Simulation summary

In the lab, C (graphite, rhombohedral (β), R-3m) at ambient pressure shows a = 2.46, c = 10.1 Å (hexagonal axes). In the lab, C (hexagonal diamond (lonsdaleite, 2H), P63/mmc) at ambient pressure shows a density of 3.52 g/cm³ (theoretical density from lattice constants). r2SCAN+rVV10 gives rhombohedral graphite (carbon) (P = 2 GPa) an a of 2.454 Å, a c-axis lattice parameter of 9.595 Å, a density ρ of 2.392 g/cm3, a nearest-neighbor distance averaged over all atoms of 1.417 Å, a smallest first-neighbour distance of carbon of 1.417 Å and a longest center-to-vertex distance in the C coordination polyhedron of 1.417 Å.
r2SCAN+rVV10 predicts that Sc2GeSb2Te7 (space group P-3m1) (+1% biaxial strain in the (0001) plane) has an a of 4.242 Å, a c-axis lattice parameter of 23.99 Å, a density ρ of 5.770 g/cm3, a nearest-neighbor distance averaged over all atoms of 2.957 Å, a smallest first-neighbour distance of tellurium of 2.852 Å and a longest center-to-vertex distance in the Te coordination polyhedron of 3.160 Å.
r2SCAN+D3(BJ) gives HfPt3S8 (space group #164) (-3% (0001) biaxial strain) an a of 3.459 Å, a c-axis lattice parameter of 22.18 Å, a density ρ of 7.371 g/cm3, a nearest-neighbor distance averaged over all atoms of 2.403 Å, a smallest first-neighbour distance of platinum of 2.368 Å and a longest center-to-vertex distance in the Pt coordination polyhedron of 2.371 Å.
r²SCAN predicts that Ca2CuP2Pd (space group #187) has an a of 4.034 Å, a c-axis lattice parameter of 8.168 Å, a density ρ of 4.501 g/cm3 and a nearest-neighbor distance averaged over all atoms of 2.584 Å.